crystal  system  method  remark  result
bare (10-10)-oriented GaN substrate  etch step *NH + HBr(g) → Br (on 1 Ga) + *NH-H (HBr splitting its H-Br bond; once the site has reacted with 1 HBr), 0.99 nm² surface cell  RPBE//r2SCAN+rVV10  not checked against measurements  activation energy Ea with respect to the adsorbed reactant state 0.65 eV; relative TS energy (separated reactants = 0) 0.56 eV; reverse activation barrier 1.71 eV
bare (100) face of TiN  reaction CF3C2H4SH → C3H4F3S* + H* (by S-H scission, with the H going to the surface's N), 1.16 nm² supercell  r2SCAN+rVV10  this method missed its lab check on barriers  reaction barrier from the adsorbed state 0.16 eV; ETS − E(separated reactants) -0.83 eV
fluorinated alpha-Al2O3(0001), 15.3 F/nm²  ligand transfer F* + SiCl4 → Cl* + SiFCl3, which hands Cl to a top Al atom (originally bonded to 3 O and 3 F; already with 1 Cl in place of as many F), 1.37 nm² surface cell  HSE06-D3(BJ)//r2SCAN+rVV10  r2SCAN+rVV10 missed its lab check on barriers; a higher saddle may lie on the way; a surface atom is also pulled from its site  energy barrier from the adsorbed state 2.87 eV; transition-state energy vs. reactants at infinite separation 2.42 eV; reverse activation energy from the adsorbed products 0.97 eV; maximum energy climb along the path through desorption, from any state to a later one 2.87 eV
Ir(111) with 1.0 Cl per nm² on its terrace  etch step *Ir + *Cl → IrCl(g) (the Ir is an adatom, and takes Cl from the terrace), 1.02 nm² cell  r2SCAN+rVV10  not checked against measurements; the saddle may be that of another motion  E_act 0.16 eV; reverse activation energy from the adsorbed products 0.53 eV
otherwise H-terminated Si(001)-(2×1) with a top layer of Ge  reaction SnH2* → Sn* + H2(g) (elimination from an adsorbed fragment; the group's H leaves with one of its own H atoms) bridging neighbouring atoms of two dimers in one row (Ge and Ge), 2.36 nm² surface cell  HSE06-D3(BJ)//r2SCAN+rVV10 with a CCSD(T) cluster correction  not checked against measurements  E_act 1.68 eV; reverse activation energy from the adsorbed products 1.37 eV
non-crystalline Ta2O5 with 4.7 surface OH groups per square nanometer  reaction [C5H7O2]* + Ru(EtCp)2 → EtCp* + [C5H7O2]Ru(EtCp)* (Ru(EtCp)2 = bis(ethylcyclopentadienyl)ruthenium) at a full inhibitor layer of acetylacetone (enol) (bound by Hacac + OH* → C5H7O2* + H2O; 3.1 per nm²), 1.27 nm² supercell  HSE06-D3(BJ)//r2SCAN+rVV10  not checked against measurements; a higher saddle may lie on the way; crowded by its periodic images; from a constrained structure, not a true saddle; one patch of a glass that a learned potential made; the constraint may raise the top; the slab has a lower form  reaction barrier from the adsorbed state 4.62 eV
β-phase Si3N4 (10-10) surface functionalized with NH2 at 4.5 groups/nm² and NH at 4.5 groups/nm²  etch step (*N)3Si(NH2) + H2O(g) → (*N)3Si(OH) + NH3(g) (H2O replacing NH2), 1.32 nm² surface cell  RPBE//r2SCAN+rVV10  r2SCAN+rVV10 missed its lab check on barriers  activation energy Ea with respect to the adsorbed reactant state 1.44 eV; relative TS energy (separated reactants = 0) 1.25 eV; reverse activation energy relative to the adsorbed products 1.94 eV
(2×1)-reconstructed Si(100) carrying one Cl on every dimer atom  etch step (*Ge)2SiCl2 → the surface without it + SiCl2(g) (SiCl2 leaving; once the site has reacted with 1 Cl2; Ge in place of three of the site's Si neighbours), 1.18 nm² surface cell  r2SCAN+rVV10  this method missed its lab check on barriers; includes the strain of a crowded layer; the saddle may be that of another motion  E_act 1.11 eV; reverse activation energy from the adsorbed products 0.04 eV; maximum energy climb along the path through desorption, from any state to a later one 1.33 eV
α-cristobalite SiO2(101) with 4.9 Si-H per nm²  etch step (*O)3SiH + H2O(g) → (*O)3Si(OH) + H2(g) (H2O replacing H), 1.63 nm² surface cell  HSE06-D3(BJ)//r2SCAN+rVV10 with a CCSD(T) cluster correction  r2SCAN+rVV10 missed its lab check on barriers  activation energy Ea with respect to the adsorbed reactant state 1.81 eV; relative TS energy (separated reactants = 0) 1.63 eV; reverse activation energy relative to the adsorbed products 2.72 eV; overall activation barrier including desorption (largest uphill energy difference from any state to a later one) 1.81 eV
hydroxylated m-ZrO2(-111) with 4.5 bridging OH/nm²  reaction O-H* + HfCp(NMe2)3 → O-Hf(NMe2)3* + CpH (HfCp(NMe2)3 = (cyclopentadienyl)tris(dimethylamido)hafnium), 1.33 nm² supercell  ωB97M-V//r2SCAN+rVV10  r2SCAN+rVV10 missed its lab check on barriers; a lower, reacted state exists; includes a rearrangement of the surface; other bonds change too  reaction barrier from the adsorbed state 0.72 eV
Pt(111) (clean surface)  reaction MoCp2H2 → MoH2(C5H5)* + C5H5* (MoCp2H2 = bis(cyclopentadienyl)dihydridomolybdenum), 1.07 nm² supercell  optB88-vdW//r2SCAN+rVV10  r2SCAN+rVV10 missed its lab check on barriers; a higher saddle may lie on the way; its electronic state is in doubt; the adsorbed molecule has a nearly broken bond; the path was followed in a higher electronic state  reaction barrier from the adsorbed state 0.33 eV
bare W(110)  reaction Si(OH)(OtBu)3 → C12H27O4Si* + H* (by C-H scission; Si(OH)(OtBu)3 = tris(tert-butoxy)(hydroxy)silane), 1.13 nm² cell  r2SCAN+rVV10  this method missed its lab check on barriers; crowded by its periodic images; the adsorbed molecule has a nearly broken bond  reaction barrier from the adsorbed state 0.49 eV
α-AlF3(01-12) at the pentacoordinated surface site  ligand transfer F* + BCl3 → Cl* + BFCl2, which hands Cl to a top Al atom (originally bonded to 5 F), 1.92 nm² surface cell  RPBE//r2SCAN+rVV10  r2SCAN+rVV10 missed its lab check on barriers; a lower path may exist; the saddle may be that of another motion  energy barrier from the adsorbed state 0.42 eV; transition-state energy vs. reactants at infinite separation 0.58 eV; reverse activation energy from the adsorbed products -0.04 eV
LiF(100)  ligand transfer F* + HCl → Cl* + HF, which hands Cl to a top Li atom (originally bonded to 5 F), 1.18 nm² surface cell  r2SCAN+rVV10  this method missed its lab check on barriers; a lower path may exist  energy barrier from the adsorbed state 0.83 eV; transition-state energy vs. reactants at infinite separation 0.50 eV; reverse activation energy from the adsorbed products 0.63 eV
ZnF2(110)  ligand transfer F* + SiCl2(CH3)2 → Cl* + SiFCl(CH3)2, which hands Cl to a top Zn atom (originally bonded to 5 F), 1.65 nm² surface cell  rev-vdW-DF2//r2SCAN+rVV10  r2SCAN+rVV10 missed its lab check on barriers  energy barrier from the adsorbed state 0.81 eV; transition-state energy vs. reactants at infinite separation -0.10 eV; reverse activation energy from the adsorbed products 0.68 eV; maximum energy climb along the path through desorption, from any state to a later one 0.81 eV
anatase TiO2(101) without adsorbates  etch step *Ti + *OH + HCl(g) → *Ti-Cl + H2O(g) (HCl turning OH into H2O; once the site has reacted with 1 HCl), 1.16 nm² surface cell  r2SCAN+rVV10  not checked against measurements; the barrier may be largely the molecule's release from another site  energy barrier from the adsorbed state 0.55 eV; transition-state energy vs. reactants at infinite separation -0.19 eV; reverse activation energy from the adsorbed products 0.51 eV; maximum energy climb along the path through desorption, from any state to a later one 0.80 eV
hydroxyl-covered β-Ga2O3(010) surface bearing 5.8 terminal and 5.8 bridging OH groups nm⁻²  reaction O-GaMe2* + N2O → O-GaMe(OMe)* + N2 (oxidant's insertion; following O-H* + GaMe3 → O-GaMe2* + CH4; the grafted Ga is bonded to one O and one OH of the surface), 1.37 nm² surface cell  HSE06-D3(BJ)//r2SCAN+rVV10  not checked against measurements  energy barrier measured from the adsorbed state 2.43 eV; saddle-point energy relative to the separated reactants 2.13 eV; reverse activation energy from the adsorbed products 5.19 eV; overall barrier height, largest energy difference between any state and a later, higher one, counting desorption 2.43 eV
clean GaAs(001)-c(4×4)β  reaction PH3(g) → PH2* + H* (dissociative adsorption) at the two atoms of one dimer (bare As and bare As), the dimer is the middle one of its block, 1.28 nm² cell  RPBE//r2SCAN+rVV10  r2SCAN+rVV10 missed its lab check on barriers  energy barrier measured from the adsorbed state 1.93 eV; saddle-point energy relative to the separated reactants 2.06 eV; max(Ej − Ei) over all states i and later states j of the reaction path 2.06 eV
Cl-covered Si(001)-2×1, with one P atom just under the site  reaction SiCl2(g) + Cl* → SiCl3* (insertion in a surface bond) at a surface Si atom, 2.36 nm² cell  HSE06-D3(BJ)//r2SCAN+rVV10  not checked against measurements; its electronic state is in doubt  Ea (relative to the path's starting point) 0.12 eV; saddle-point energy relative to the separated reactants -0.26 eV; barrier for the reverse reaction 1.30 eV; max(Ej − Ei) over all states i and later states j of the reaction path 0.17 eV
H-covered 4H-SiC(11-20)  reaction SiCl2(g) + H* → SiHCl2* (insertion in a surface bond) at a surface Si atom, 1.07 nm² surface cell  ωB97M-V//r2SCAN+rVV10 with a CCSD(T) cluster correction  not checked against measurements  energy barrier measured from the adsorbed state 0.90 eV; saddle-point energy relative to the separated reactants 0.42 eV; barrier for the reverse reaction 1.98 eV; max(Ej − Ei) over all states i and later states j of the reaction path 0.90 eV
non-crystalline HfO2 with 6.7 surface OH groups per square nanometer  reaction MeSH → SMe* + H* (by S-H scission; MeSH = methanethiol), 1.19 nm² supercell  HSE06-D3(BJ)//r2SCAN+rVV10  r2SCAN+rVV10 missed its lab check on barriers; one patch of a glass that a learned potential made; other bonds change too  reaction barrier from the adsorbed state 0.42 eV; ETS − E(separated reactants) -0.53 eV
non-crystalline InGaZnO4 with 6.9 surface OH per nm²  reaction O-H* + O-MoF5* → (O)2MoF4* + HF (later ligand exchange; following O-H* + MoF6 → O-MoF5* + HF; the grafted Mo is bonded to one O and one OH of the surface), 1.16 nm² surface cell  r2SCAN+rVV10  this method missed its lab check on barriers; one patch of a glass that a learned potential made  E_act 0.98 eV; reverse activation energy from the adsorbed products 0.35 eV; overall barrier height, largest energy difference between any state and a later, higher one, counting desorption 1.07 eV
Cu2O(100) slab with 5.6 bridge-bonded OH per nm² (native Cu oxide model)  reaction Mo(cht)(CO)3 → Mo(cht)(CO)2* + CO (Mo(cht)(CO)3 = tricarbonyl(cycloheptatriene)molybdenum), 1.43 nm² supercell  optB88-vdW//r2SCAN+rVV10  r2SCAN+rVV10 missed its lab check on barriers  reaction barrier from the adsorbed state 1.47 eV; ETS − E(separated reactants) 0.48 eV
Mo(110) (clean surface)  reaction [C4H9O3P]H* + MoOCl4 → [C4H9O3P]MoOCl3* + HCl at a full inhibitor layer of butylphosphonic acid (bound by BuPO3H2 → PC4H10O3* + ½ H2; 5.9 per nm²), less one molecule per cell,, 1.54 nm² supercell  r2SCAN+rVV10  not checked against measurements; from a constrained structure, not a true saddle; its electronic state is in doubt; the adsorbed precursor is ionized, so this holds only at about one per cell; the reference layer relaxed to a lower form  reaction barrier from the adsorbed state 3.34 eV